Simulation summary

r2SCAN+rVV10 predicts that the band of the C-H stretch of CH3 bonded to N (mixed with the antisymmetric C-H stretch of CH3 bonded to N; the higher in wavenumber of 2 such; one mode per cell) at the reacting site after the step La-O-H* + Hf(NMe2)4 → La-O-Hf(NMe2)3* + HNMe2 (earlier: LaCp3 binds at O-H and loses Cp as CpH, then H2O replaces the grafted group's Cp with OH, releasing CpH (twice)) on (101) surface of α-cristobalite SiO2 with 4.9 Q³ silanols/nm² (1.6 nm² surface cell) (remark: not checked against measurements; other bonds also changed, which the equation doesn't show; the product may have lower forms) has an infrared intensity (per cell, field normal to the surface) of 50 km/mol. r2SCAN+rVV10 gives the band of the symmetric C-H stretch of CH3 bonded to C (2 modes per cell) at the reacting site before the step O-H* + O-SiH2(NEt2)* → (O)2SiH2* + HNEt2 (earlier: SiH2(NEt2)2 binds at O-H and loses NEt2 as HNEt2) on a-InGaZnO4 (6.9 OH/nm²) (1.2 nm² surface cell) (remark: not checked against measurements; one small patch, and a learned potential made the glass) an infrared intensity (per cell, field normal to the surface) of 9.6 km/mol. rev-vdW-DF2 predicts that the band of the symmetric Ru-N stretch of N bonded to two C and two Ru (mixed with the motion of the slab's own bonds; one mode per cell) at the reacting site after the step SiMe3* → SiMe2* + Me* (earlier: SiMe3(NMe2) dissociates at its bond to NMe2) on pristine Ru(0001) (1.0 nm² surface cell) (remark: not checked against measurements; the product may have lower forms) has an infrared intensity (per cell, field normal to the surface) of 0.8 km/mol. r2SCAN+rVV10 predicts that the band of the antisymmetric Ge-H stretch of GeH3 bonded to Ge (2 modes per cell) at the reacting site after the step Ge2H6(g) → Ge2H5* + H* (at two bonded surface atoms (bare Si and bare Si)) on otherwise H-passivated (110) surface of Si (1.3 nm² surface cell) (remark: not checked against measurements; the product may have lower forms) has an infrared intensity (per cell, field normal to the surface) of 41 km/mol. r2SCAN+rVV10 gives the band of the antisymmetric Si-C stretch of CH3 bonded to Si (mixed with the rock of CH3 bonded to Si; 2 modes per cell) at the reacting site after the step SiMe3(NMe2) → SiMe3* + NMe2* on bare m-HfO2(-111) (1.3 nm² surface cell) (remark: not checked against measurements; the product may have lower forms) an infrared intensity (per cell, field normal to the surface) of 0.1 km/mol. PBEsol predicts that the band of the antisymmetric N-H stretch of NH2 bonded to Si (the higher in wavenumber of 2 such; one mode per cell) at the reacting site before the step N-H* + HfCl4 → N-HfCl3* + HCl on a-Si3N4 with NH2 and NH surface densities of 4.3 and 4.3 nm⁻² (1.2 nm² surface cell) (remark: not checked against measurements; one small patch, and a learned potential made the glass) has an infrared intensity (per cell, field normal to the surface) of 3.4 km/mol. r2SCAN+rVV10 predicts that the band of the C-C stretch of CH bonded to two C and Ru (mixed with the bend of CH bonded to two C and Ru; C-C stretch of CH2 bonded to two C; the higher in wavenumber of 2 such; one mode per cell) at the reacting site after the step O-H* + Ru(EtCp)2 → O-Ru(EtCp)* + EtCpH on hydroxyl-covered (0001) face of alpha-Al2O3 with 15.3 bridged OH groups/nm² (1.4 nm² surface cell) (remark: not checked against measurements; the product may have lower forms) has an infrared intensity (per cell, field normal to the surface) of 0.0 km/mol. rev-vdW-DF2 predicts that the band of the up-and-down vibration of H bonded to three Mo (mixed with the in-plane vibration of H bonded to three Mo; one mode per cell) at the reacting site after the step N2H4 → NHNH2* + H* (N2H4 dissociates at a bond to H) on O/Mo(110) (2×1), 0.5 ML in threefold hollow sites (1.1 nm² surface cell) (remark: not checked against measurements; the product may have lower forms) has an infrared intensity (per cell, field normal to the surface) of 1.2 km/mol.